Calculated properties

crystal & space group & functional & mean hole effective mass mh* [m_0] \\
\hline
PbB4O7 & Pmn21 & r²SCAN, averaged at 300 K & 1.91 \\
sodium tellurite & P2_1/c & r²SCAN+rVV10, averaged at 300 K & 1.16 \\